Computed values

B10O9N4 [Amm2] by r2SCAN -> shear modulus μ 39 GPa, Young's modulus of elasticity 91 GPa
La12Ru36Si23B [#187] by r2SCAN -> shear modulus μ 107 GPa, Young's modulus of elasticity 269 GPa
Ti12Ta8PdPt2Au9C16 [#164] by r2SCAN -> shear modulus μ 100 GPa, Young's modulus of elasticity 260 GPa
NaGaSi2O6 [#60] by r2SCAN -> shear modulus μ 76 GPa, Young's modulus of elasticity 193 GPa
Ba2Sr3CaMg2Si4O16 [P3m1] by r2SCAN+rVV10 -> shear modulus μ 70 GPa, Young's modulus of elasticity 176 GPa
TlBi6FeGe4Te18 [#164] by r2SCAN+rVV10 -> shear modulus μ 9 GPa, Young's modulus of elasticity 23 GPa
TiAl2Ge [#51] by r2SCAN -> shear modulus μ 57 GPa, Young's modulus of elasticity 146 GPa
Na3AuGe5 [P-62m] by r2SCAN+rVV10 -> shear modulus μ 27 GPa, Young's modulus of elasticity 69 GPa
W3SbSe5 [#8] by r2SCAN+rVV10 -> shear modulus μ 30 GPa, Young's modulus of elasticity 77 GPa
GaAl2P3 [Cc] by r2SCAN -> shear modulus μ 53 GPa, Young's modulus of elasticity 134 GPa
TiRe2Si2 [#139] by r2SCAN -> shear modulus μ 182 GPa, Young's modulus of elasticity 442 GPa
Ce3ON3 [#217] by r2SCAN -> shear modulus μ 32 GPa, Young's modulus of elasticity 86 GPa